Simulation summary

SbP4O12 [P2_1]; DFT-r2SCAN; net moment 0.06 μB/atom
ScFeNi2C [P4/mmm]; DFT-r2SCAN; net moment 0.00 μB/atom
CeNiSiH2 [P6_3/mmc]; DFT-r2SCAN; net moment 0.00 μB/atom
YFeF5 [C2/c]; r²SCAN+U; net moment 0.00 μB/atom
Rb4AgCu3F12 [I4/mmm]; DFT-r2SCAN; net moment 0.00 μB/atom
V4Fe3Ru [P4/mmm]; DFT-r2SCAN; net moment 0.41 μB/atom
Ta2Nb5Fe [Pbam]; DFT-r2SCAN; net moment 0.00 μB/atom
Co2VS3 [P21/m]; r²SCAN+rVV10; net moment 0.00 μB/atom
CsPuSnCl6 [C2]; r²SCAN+rVV10; net moment 0.56 μB/atom
BaPaO3 [Pm-3m]; DFT-r2SCAN; net moment 0.00 μB/atom
CrNi5Rh2 [Pbam]; DFT-r2SCAN; net moment 0.24 μB/atom
LaNi9In2 [P4/mbm]; DFT-r2SCAN; net moment 0.00 μB/atom
FeCo7 [P4/mmm]; DFT-r2SCAN; net moment 1.94 μB/atom
MnPSe4 [C2/m]; r²SCAN+rVV10; net moment 0.39 μB/atom
MnPd12Sb3 [P4/mmm]; DFT-r2SCAN; net moment 0.00 μB/atom
LiPaTiS4 [Imma]; DFT-r2SCAN; net moment 0.29 μB/atom
AgCuOTe [P4/nmm]; DFT-r2SCAN; net moment 0.00 μB/atom
EuYRh2B2N2 [P4mm]; DFT-r2SCAN; net moment 0.84 μB/atom
Sc2Co3Rh [P6_3/mmc]; DFT-r2SCAN; net moment 0.00 μB/atom
Mn2ZrF8·6H2O [C2/c]; r²SCAN+U+rVV10; net moment 0.00 μB/atom
Ti7Ga2 [P-3m1]; DFT-r2SCAN; net moment 0.17 μB/atom
Ba2SrAg [Cmcm]; DFT-r2SCAN; net moment 0.11 μB/atom
LiFeV(P2O7)2 [P1]; r²SCAN+U; net moment 0.29 μB/atom
MoZn2Al [P4/mmm]; DFT-r2SCAN; net moment 0.12 μB/atom